Si₃CGe₂ (P3m1), ε_biax = -1% in the (101̄0) plane by DFT (PBEsol) => density of electronic states g(E) within roughly 0.2 eV on either side of the Fermi level 0.144 states/eV per atom, energy relative to the unstrained structure 2.250 meV/atom, mean biaxial stress (tension positive) -2.070 GPa
BaTi₂Sb₂S (P4/mmm) by WC => density of electronic states g(E) within roughly 0.2 eV on either side of the Fermi level 0.954 states/eV per atom, near-EF spin polarization 22.46 %, largest local magnetic moment (spin contribution) 0.534 μ_B
RuMnS₄ (Cmmm) by DFT (PBEsol) (remark: not the ground state) => density of electronic states g(E) within roughly 0.2 eV on either side of the Fermi level 0.830 states/eV per atom, near-EF spin polarization 9.59 %, largest local magnetic moment (spin contribution) 2.164 μ_B
NbWS2Te2, sheet by DFT (PBEsol) => density of electronic states g(E) within roughly 0.2 eV on either side of the Fermi level 0.771 states/eV per atom
delta-NbNi₃, ε_biax = -3% in the (001) plane by DFT (PBE) => density of electronic states g(E) within roughly 0.2 eV on either side of the Fermi level 0.620 states/eV per atom, energy relative to the unstrained structure 26.44 meV/atom, mean biaxial stress (tension positive) -11.34 GPa
FeNi (P4/mmm), in the FePt lattice by DFT-LDA => density of electronic states g(E) within roughly 0.2 eV on either side of the Fermi level 0.886 states/eV per atom, mean magnitude of the group velocity on the Fermi surface 3.845 10⁵ m/s, near-EF spin polarization -61.26 %, largest local magnetic moment (spin contribution) 2.818 μ_B [experiment: unstrained Fe0.5Ni0.5 (alloy, Fm-3m): ordered moment = 2.54 μB (single crystal, for Fe, 300 K, disordered, neutron scattering)]
LaNiGa2 (Cmmm), +1.5% biaxial strain in the (001) plane by DFT (PBE) => density of electronic states g(E) within roughly 0.2 eV on either side of the Fermi level 0.668 states/eV per atom
rhenium ditelluride (ReTe₂) (P6₃/mmc) by rVV10 => density of electronic states g(E) within roughly 0.2 eV on either side of the Fermi level 0.862 states/eV per atom
titanium mononitride (TiN), in the ZrN lattice by DFT (PBE) => density of electronic states g(E) within roughly 0.2 eV on either side of the Fermi level 0.585 states/eV per atom, mean magnitude of the group velocity on the Fermi surface 5.471 10⁵ m/s
Al2B3N2P3 (Cm), +3% uniaxial strain along [010] by DFT-LDA => density of electronic states g(E) within roughly 0.2 eV on either side of the Fermi level 0.119 states/eV per atom, uniaxial stress σ (positive in tension) 8.638 GPa
niobium dioxide (NbO₂) (Fm3̄m) by DFT (r2SCAN) => density of electronic states g(E) within roughly 0.2 eV on either side of the Fermi level 1.075 states/eV per atom, mean magnitude of the group velocity on the Fermi surface 2.034 10⁵ m/s
ZrNbO4 (P4/mmm), +2.4% uniaxial strain along [001], other dimensions held by DFT (PBEsol) => density of electronic states g(E) within roughly 0.2 eV on either side of the Fermi level 0.769 states/eV per atom
ordered CsCd₀.₅Hg₀.₅H₃ (Fm3̄m) by PBE+SOC => density of electronic states g(E) within roughly 0.2 eV on either side of the Fermi level 0.112 states/eV per atom
Pb2CrWTe6, sheet by DFT (PBE) (remark: doubtful) => density of electronic states g(E) within roughly 0.2 eV on either side of the Fermi level 0.462 states/eV per atom, near-EF spin polarization 25.30 %
CaZrPd₆B (P4mm) by WC (remark: doubtful) => density of electronic states g(E) within roughly 0.2 eV on either side of the Fermi level 0.297 states/eV per atom
tetragonal WSi2 (I4/mmm), -1% uniaxial strain along [100] by DFT (PBEsol) => density of electronic states g(E) within roughly 0.2 eV on either side of the Fermi level 0.088 states/eV per atom, energy relative to the unstrained structure 1.687 meV/atom, uniaxial stress σ (positive in tension) -4.051 GPa
NaCl-type zirconium monosulfide by DFT (PBE) (remark: doubtful) => density of electronic states g(E) within roughly 0.2 eV on either side of the Fermi level 0.663 states/eV per atom
ordered AlTe₀.₅S₀.₅ (R3̄m) by DFT (PBEsol) => density of electronic states g(E) within roughly 0.2 eV on either side of the Fermi level 0.422 states/eV per atom, mean magnitude of the group velocity on the Fermi surface 7.094 10⁵ m/s
indium (In) (I4₁/amd) by DFT (PBE) => density of electronic states g(E) within roughly 0.2 eV on either side of the Fermi level 0.568 states/eV per atom, mean magnitude of the group velocity on the Fermi surface 12.43 10⁵ m/s
MoSi2-type Au2Al (I4/mmm), -3% uniaxial strain along [001] by DFT (PBEsol) => density of electronic states g(E) within roughly 0.2 eV on either side of the Fermi level 0.257 states/eV per atom, mean magnitude of the group velocity on the Fermi surface 11.08 10⁵ m/s, energy relative to the unstrained structure 4.409 meV/atom, uniaxial stress σ (positive in tension) -2.108 GPa
CsCl-type TiRu by DFT (PBEsol) => density of electronic states g(E) within roughly 0.2 eV on either side of the Fermi level 0.253 states/eV per atom, mean magnitude of the group velocity on the Fermi surface 7.182 10⁵ m/s
MnGaAlS₄, 2D sheet by DFT (PBEsol) => density of electronic states g(E) within roughly 0.2 eV on either side of the Fermi level 0.261 states/eV per atom, near-EF spin polarization 17.64 %, largest local magnetic moment (spin contribution) 3.845 μ_B
Ti₆GaBSb (P6̄), at 4 GPa by DFT (r2SCAN) => density of electronic states g(E) within roughly 0.2 eV on either side of the Fermi level 0.580 states/eV per atom
ordered W₀.₅Mo₀.₅ (Cmmm) by DFT (PBEsol) => density of electronic states g(E) within roughly 0.2 eV on either side of the Fermi level 0.526 states/eV per atom, mean magnitude of the group velocity on the Fermi surface 7.993 10⁵ m/s, energy relative to the Ama2 phase -96.00 meV/atom